| crystal | case | functional | remark | result |
|---|---|---|---|---|
| amorphous Al<sub>2</sub>O<sub>3</sub> with a surface OH density of 7.2 nm⁻² | - | HSE06 ΔSCF on r2SCAN+rVV10 geometries | one small patch, and a learned potential made the glass; the surface is metastable, as it has a lower form; its calibration, in a metal, may not carry over | Al 2p3/2 binding energy (interior line, about 5 Å deep, referenced to the vacuum level, calibrated to one measured line) 79.16 eV |
| bare RuAl(110) | surface Al atom (bonded to 6 Ru and 3 Al, and to 2 C and W of the adsorbate; 0.1 Å below the adsorbate-free surface's top heavy atom) beside intact adsorbed W(CO)6, coverage 1.00 per nm² | RPBE ΔSCF on r2SCAN+rVV10 geometries | its lab check passed, but had no case like this; its calibration, in a metal, may not carry over; at best metastable, as a reacted form is lower | Al 2p3/2 core-level binding energy (CLBE, Fermi-level reference, aligned to one measured peak) 72.49 eV |
| hydroxylated α-cristobalite SiO<sub>2</sub>(101) (single silanols, 4.9 OH/nm²) | Al atom (bonded to 3 Cl, and to O of the surface) of intact adsorbed AlCl3, surface concentration Γ = 0.61 nm⁻² | r2SCAN ΔSCF on r2SCAN+rVV10 geometries | its lab check passed, but had no case like this; its calibration, in a metal, may not carry over | Al 2p3/2 BE (vs. E<sub>vac</sub> of the adsorbate-free surface, one-point calibration to experiment) 81.06 eV |
| bare (110) face of NiAl | surface Al atom (bonded to 6 Ni and 4 Al, and to F of the adsorbate; 0.1 Å above the adsorbate-free surface's top heavy atom) beside reacted WF6 (split into F5W (on Al and Ni) and F (on Al)), surface concentration Γ = 1.08 nm⁻² | RPBE ΔSCF on r2SCAN+rVV10 geometries | its lab check passed, but had no case like this; its calibration, in a metal, may not carry over; other products may be lower | Al 2p3/2 core-level binding energy (CLBE, Fermi-level reference, aligned to one measured peak) 72.88 eV |
| (0001) surface of AlN with three fluorine atoms for every four outermost aluminum atoms | surface Al atom (bonded to 3 N and F; 1.9 Å below the adsorbate-free surface's top heavy atom; one of 2 alike) beside reacted SiCl4 (split into Cl3Si (on F) and Cl (on Al)), surface concentration Γ = 1.00 nm⁻² | HSE06 ΔSCF on r2SCAN+rVV10 geometries | its lab check passed, but had no case like this; the slab has an unscreened polarization field; the slab's own field lowers the top's lines by roughly 0.55 eV against the substrate's; its calibration, in a metal, may not carry over; other products may be lower | Al 2p3/2 BE (vs. E<sub>vac</sub> of the adsorbate-free surface, one-point calibration to experiment) 80.84 eV |